Calculated properties

monoclinic In2AuPd8 [C2/m, no. 12], (001) facet, slab thickness = 18.1 Å; HSE06; DOS near EF (about ±0.2 eV): 0.314 states/eV per atom
tetragonal InAg2 [I41/amd, no. 141], (101) facet, slab thickness = 8.2 Å; PBEsol; specific surface energy: 0.96 J/m^2